Simulation summary

compound	case	functional	bond length d(O-O) [Å]	distance from adsorbate O to the bonded surface Ga atom [Å]	perpendicular height above the outermost heavy atom of the adsorbate-free substrate [Å]
pristine GaN (10-10) facet	O atom (bonded to O, and to Ga of the surface) of intact adsorbed O2, 1.01 nm⁻² coverage	r2SCAN+rVV10	1.48	1.86	1.7